Computed values

Within ωB97M-V/C-PCM//B3LYP-D4, the aqueous oxidation of the Si-Si bond of Si(OSiH3)(SiH3)(OH)-SiH3 (a cluster model of silicon with oxygen) by peracetic acid (etchant conc. 1 M, 3 added explicit waters, alternate to the lowest path located, single-step oxidation mechanism) (remark: this method missed its lab check) is found to have a Gibbs energy barrier at 25 °C (largest rise from the reactants or any minimum reached first) of 99.8 kJ/mol.
O diffusion along the Σ5 (310)[001] symmetric tilt grain boundary in fcc Cu was studied in DFT (r2SCAN) (remark: this method missed its lab check), where its segregation energy from its most stable site in bulk Cu (negative if bound) equals -1.06 eV.